Pt2Si3 in P63/mmc / r2SCAN meta-GGA / mass density: 9.91 g/cm³